First-principles data

Compound, Case, Functional, Remark, H-H bond length in the molecule [Å], Maximal single-atom displacement in the host sheet [Å], M_tot (spin) [Bohr magnetons], Size of the largest atomic moment that opposes the main one (in its PAW sphere) [μB], Size of the largest atomic moment (in its PAW sphere) [μB]
one H2 molecule on free-standing monolayer h-BN with a single B vacancy, physically adsorbed, r2SCAN+rVV10, the molecule can also react with the sheet, 0.745, 0.16, 1, 0.54, 0.61